amorphous mixed oxide of indium, gallium and zinc in the atomic proportions 2:1:2, O atom (of a hydroxyl; neighbours Ga at 1.88 Å (which has 4 O), Zn at 2.03 Å (4 O), Zn at 2.14 Å (6 O); H at 1.020 Å; 1.02 Å from the defect) at interstitial H (charge +1; as a hydroxyl; nearest metals Ga at 2.3 Å, Ga at 2.3 Å, Zn at 2.7 Å, In at 2.8 Å and Zn at 3.0 Å) | r2SCAN with half a core hole (remark: such values missed their lab check; a learned potential made the glass) | ΔE_onset (O K-edge XAS, relative to the same atom without the defect): 1.30 eV | shift of the intensity-weighted mean energy of the O K-edge absorption vs. the same atom with the defect absent: 1.46 eV
LaF3(0001), reaction La(OCH3)* + F* + Si(CH3)3(OCH3)(g) → La(OCH3)2* + SiF(CH3)3(g) at a top La atom (originally bonded to 9 F), 1.33 nm² cell | HSE06-D3(BJ)//r2SCAN+rVV10 (remark: not checked against measurements) | reaction energy of the ligand uptake step: -0.06 eV
first transition state in the aqueous cleavage of the Si-C bond of Si(OH)3-CH2Cl (a cluster model of a low-k film, as made or after a plasma) by F⁻, 3 further explicit waters, etchant at 1 mol/L, associative path; at this point: Si-F forms | ωB97M-V/SMD//B3LYP-D4 | Wiberg bond order between the central Si and the leaving C: 0.71 | IAO charge on the central Si atom: 1.81 e | q_IAO(leaving C): -0.69 e | Wiberg index of the developing Si···F bond: 0.21
O_i defect in amorphous In-Ga oxide, cation ratio In:Ga = 1:5, in the -1 charge state, where oxygen bonds to gallium atoms at 1.88, 1.89 and 2.00 Å | DFT-r2SCAN (remark: a learned potential made the glass) | q_Bader of that O: -1.28 e
gaseous ZnCl(OiPr), name: chloro(isopropoxo)zinc | ωB97M-V without VV10//ωB97X-D3(BJ) (remark: not checked against measurements) | average static electronic dipole polarizability: 11.8 Å^3
dissociation step *CH2CO → *CH2 + *CO on the (110) facet of Mo | harmonic transition-state theory on optB88-vdW//rev-vdW-DF2 (remark: the same calculation in rev-vdW-DF2 missed its lab check on barriers) | log10 of the forward rate coefficient in s⁻¹ at 200 °C: 5.5 | log10 of the forward rate coefficient in s⁻¹ at 300 °C: 6.8 | log10 of the forward rate coefficient in s⁻¹ at 400 °C: 7.8 | log10 of the reverse rate coefficient in s⁻¹ per surface site at 300 °C, for unit coverages of the reacting species: 4.4 | log10 of the reaction probability per gas-surface collision at 300 °C: 0.0
one V atom on free-standing monolayer 1H-MoS2 with O in place of one S of the upper face, where it lands from above, in a periodic sheet of 81 atoms | HSE06+rVV10 on r2SCAN+rVV10 geometries | top filled electronic level, measured from the vacuum level on the side where the atom sits: -5.09 eV | lowest unoccupied molecular orbital (LUMO) energy with respect to the vacuum on the atom's side of the sheet: -4.13 eV
N2 adsorbed on amorphous Al2O3 with 7.2 OH per nm², coverage 0.90 per nm², intact | r2SCAN+rVV10 (remark: one small patch, and a learned potential made the glass; the surface is metastable, as it has a lower form) | surface deformation energy: 0.05 eV | adsorbate distortion energy: 0.00 eV | interaction energy of adsorbate and substrate frozen in their adsorbed geometries: -0.27 eV | E_ads,nl (nonlocal dispersion part of the adsorption energy): -0.10 eV | change in zero-point vibrational energy on adsorption: 0.04 eV | maximum harmonic frequency of the adsorbate: 2435 cm⁻¹
amorphous mixed oxide of indium, gallium and zinc in the atomic proportions 1:1:4, O atom (bonded to 1 In and 3 Zn; 3.44 Å from the defect) at interstitial H (charge +1; as a hydroxyl; nearest metals Zn at 2.4 Å, Ga at 2.5 Å, Zn at 2.7 Å, Zn at 2.7 Å and Zn at 2.7 Å) | LAK on r2SCAN geometries (remark: such values missed their lab check; a learned potential made the glass; includes a lasting rearrangement of the glass) | ¹⁷O quadrupolar coupling constant C_Q: 1.99 MHz
gas-phase reaction Se(OMe)2 → Se(OMe) + OMe | a collision-limit estimate on ωB97M(2)//PBE0-D3(BJ) (remark: not checked against measurements) | log10(k∞,max/s⁻¹) at 200 °C: -8.3 | log10(k∞,max/s⁻¹) at 300 °C: -3.5 | log10(k∞,max/s⁻¹) at 400 °C: -0.2
a-HfO2 (6.7 OH/nm²), reaction HfCl4 → HfCl3* + Cl* at a full inhibitor layer of hexanethiol (bound by HexSH + OH* → C6H13S* + H2O; 4.2 per nm²), less one molecule per cell,, 1.19 nm² surface unit cell, gas-phase pressure of 10 Pa | transition-state theory on optB88-vdW//r2SCAN+rVV10 (remark: not checked against measurements; an unconfirmed saddle; one patch of a glass that a learned potential made; the product can fall back, so it assumes a further step that takes 1 s; with estimated vibrations) | log10 of the net turnover frequency in s⁻¹ at 150 °C, neglecting competing reactions: -10.0 | log10 of the net turnover frequency in s⁻¹ at 250 °C, neglecting competing reactions: -8.0 | log10 of the net turnover frequency in s⁻¹ at 350 °C, neglecting competing reactions: -6.8
Mo3Al in Pm-3n, No. 223, interstitial chlorine (Cl_{i}), energetically preferred site, Cl with 3 Mo and 2 Al neighbors, referenced to Cl2 gas | DFT-r2SCAN (remark: not checked against measurements) | heat of solution without zero-point correction: 6.41 eV | solution energy E_sol including zero-point energy: 6.46 eV